First-principles data

Compound & Space group & System & Theory & Result \\
\hline
Sr₂RbNCl₂ & P-3m1 & - & r2SCAN+rVV10 & shear modulus 25 GPa; modulus of elasticity 62 GPa \\
V₃Pb₄AgO₁₂ & P-3 & (0001) face & DFT (r2SCAN) & surface energy per unit area 0.35 J m-2 \\
CsMgAlH6 & Imma & - & derived from HSE06, and from the study of self-trapping (r2SCAN, with the carrier's self-interaction removed), with any spin-orbit correction & calculated band gap (including any spin-orbit correction) minus the self-trapped hole level depth 3.28 eV \\
LiCuAl2S4 & Pmn21 & - & DFT (r2SCAN) & ρ_calc 2.76 g/cm3; formation energy with respect to competing phases 16 meV per atom; cohesive energy (E_coh) 4.27 eV/atom \\